First-principles data

According to HSEsol, ZnCdP$_4$ [#33] has a formation enthalpy of -0.22 eV per atom. At the Boltzmann equation in r²SCAN level, PtNiO$_3$ [#148] shows a Wigner coherence term as a fraction of the total lattice thermal conductivity at 300 K (r2SCAN, Boltzmann transport) of 0.62 % and a mean relative phonon linewidth at 300 K (BTE, r2SCAN) of 0.74 %. At the r²SCAN+U level, NpTh$_2$O$_6$ [#164] shows a volume per atom of 14.2 Å³ per atom. According to r²SCAN+rVV10, zinc blende ZnPo (temperature: 300) has a c-axis phonon thermal conductivity κ$_{ph}$ at T = 300 K (Boltzmann transport equation, r²SCAN meta-GGA) of 10.83 W m-1 K-1. According to r2SCAN meta-GGA, IrSc$_2$Ba$_3$O$_9$ [#164] has a mass per unit volume of 6.66 g/cc, an energy relative to competing phases of 19 meV/atom and an atomization energy per atom of 5.97 eV per atom. At the r²SCAN+U level, Ca$_2$AgNi$_2$V$_2$O$_{12}$As [#14] shows an incompressibility of 100 GPa. At the r²SCAN+U level, WCuBa$_2$O$_6$ [#139] shows a computed smallest valence-to-conduction band separation at the same k-point of 2.19 eV. At the r2SCAN meta-GGA level, Os$_2$Pa [#20] shows a volume per atom of 17.9 Å³ per atom.